Within PBEsol, Ag12Sn2BiSb (I4/mmm) is found to have an atomic volume of 18.6 A^3/atom. Within r²SCAN, CoNi3Ge2 (P4mm) (biaxially strained by +2.4% in the (001) plane, cell otherwise fixed) is found to have a reflectance (589 nm) of 57.40 %, an index of refraction at 589 nm of 3.250, an imaginary part of the refractive index at 589 nm of 3.529, an index of refraction at 193 nm of 1.346 and an imaginary part of the refractive index at 193 nm of 1.954. C6H2Ga2Cl2O4 (P-1) (ε = +1.6% along [100], all other strain components zero) was studied in HSE06+D3, where its calculated minimum vertical band gap equals 2.309 eV, its strain energy equals 0.348 meV atom⁻¹ and its σ_uniaxial (tensile > 0) equals 0.550 GPa. Within r²SCAN, Ta5Fe (Cmmm) (spins alternating (001) planes) is found to have a net magnetic moment μ of 0.00 μB/atom. SrCa3Zn2N2As2 (Pm) was studied in r²SCAN, where its ΔEf equals -1.05 eV/atom. ZrPtS4 (P2/m) (uniaxially strained by +1% along [001]) was studied in rVV10, where its electron band mass equals 0.43 m_e. Within r2SCAN+D3(BJ), C10H6Ga2F4N4 (C2/m) (+1.5% uniaxial strain along [001]) is found to have an atomic volume of 11.7 A^3/atom. Within SG4, TaNb3B4 (Pm-3m) (+1.6% uniaxial strain along [110]) is found to have an atomic volume of 12.0 A^3/atom.